DFT results

ωB97X-D3(BJ) gives the gas-phase reaction Ru(C2H5)Cp(CO) + Si(OOH)(OSiH3)3 → RuH(OOSi(OSiH3)3)(C2H5)Cp(CO) (second reactant: a molecular model of a hydroperoxide; surface modeled: silica) an activation entropy at 298 K and 1 bar (from separated reactants, singlet path) of -209.1 J/(mol K) and a zero-point contribution to the activation enthalpy (from separated reactants, singlet path) of -4.0 kJ/mol.